Computed values

r²SCANh predicts that FrOsF6 (space group R-3m) (biaxially strained by -1% in the (10-10) plane) has an average volume per atom of 19.3 Å³ per atom. LDA gives BaSe2O6 (space group R3) an average volume per atom of 22.0 Å³ per atom.